Task: estimate the DD-PBE0 on HSE06 geometries result for an In dopant on a Hf site neighboring a Zr dopant on a Hf site in monoclinic hafnium(IV) oxide (space group P2_1/c) (charge 0, spin 1/2, about C1 symmetry, nucleus: O with 2 Hf at 2.03 to 2.08 Å and 1 In at 2.09 Å, 2.72 Å from the atom with the most spin).
Answer: isotropic ¹⁷O hyperfine constant A_iso -6.27 MHz, anisotropic part b of the ¹⁷O hyperfine interaction (A∥ = a_iso + 2b) -5.44 MHz, ¹⁷O quadrupole coupling constant -2.56 MHz and atomic spin population (Voronoi partitioning) 0.030 electrons

Task: estimate the DD-PBE0 on HSE06 geometries result for a Ca dopant on a Zr site neighboring a Ti dopant on a Zr site in monoclinic zirconium(IV) oxide (space group P2_1/c) (charge -1, spin 1/2, about C1 symmetry, nucleus: O with 3 Zr at 2.05 to 2.18 Å, 2.76 Å from the atom with the most spin) (remark: this charge is never the stable one).
Answer: isotropic ¹⁷O hyperfine constant A_iso -2.41 MHz, anisotropic part b of the ¹⁷O hyperfine interaction (A∥ = a_iso + 2b) -3.09 MHz, ¹⁷O quadrupole coupling constant -0.61 MHz and atomic spin population (Voronoi partitioning) 0.017 electrons

Task: estimate the DFT-HSE06 result for In on Ga's site next to a vacancy of Ga in beta-Ga2O3 (space group C2/m) (charge -1, spin 1, on the Ga site with 4 O at a mean 1.84 Å and the Ga site with 6 O at a mean 2.00 Å, about Cs symmetry, nucleus: O with 4 Ga at 1.87 to 2.09 Å, 2.74 Å from the atom with the most spin, mean of 2 alike).
Answer: isotropic ¹⁷O hyperfine constant A_iso -2.25 MHz, anisotropic part b of the ¹⁷O hyperfine interaction (A∥ = a_iso + 2b) -2.35 MHz, ¹⁷O quadrupole coupling constant -2.16 MHz, quadrupole asymmetry parameter 0.44, atomic spin population (Voronoi partitioning) 0.024 electrons and s-projected spin magnetization within the atom's PAW sphere 0.001 electrons

Q: What does PBEsol on HSE06 geometries give for a Pb dopant on a Si site in α-quartz silicon(IV) oxide (charge -1, spin 1/2, about C1 symmetry, nucleus: O with 2 Si at 1.62 Å, 3.28 Å from the atom with the most spin)?
A: The isotropic ¹⁷O hyperfine constant A_iso is -8.90 MHz, the anisotropic part b of the ¹⁷O hyperfine interaction (A∥ = a_iso + 2b) is -0.98 MHz, the ¹⁷O quadrupole coupling constant is -5.19 MHz and the atomic spin population (Voronoi partitioning) is 0.015 electrons.